Calculations on the Σ21 (111) twist grain boundary in fcc Ir with PBEsol + Landauer transport (remark: the same calculation in r2SCAN missed its lab check) yield a resistance–area product (RA) of 0.432 fΩ m², an average probability of electron reflection of 45.3 % and an area-normalized Landauer conductance of 1.048 ×10¹⁵ S/m².
Calculations on the Σ3 (33-1)/(1 1 13)[1-10] asymmetric tilt grain boundary in fcc Cu with LAK + Landauer transport (remark: the same calculation in r2SCAN missed its lab check) yield a resistance–area product (RA) of 0.118 fΩ m², a mean reflection coefficient for electrons arriving from the (33-1) grain of 13.5 %, a mean reflection coefficient for electrons arriving from the (1 1 13) grain of 10.1 % and an area-normalized Landauer conductance of 1.000 ×10¹⁵ S/m².
Calculations on the Σ39 (752)[-111] symmetric tilt grain boundary in bcc Mo with r²SCAN + Landauer transport (remark: this method missed its lab check) yield a resistance–area product (RA) of 0.800 fΩ m², an average probability of electron reflection of 48.7 % and an area-normalized Landauer conductance of 0.6085 ×10¹⁵ S/m².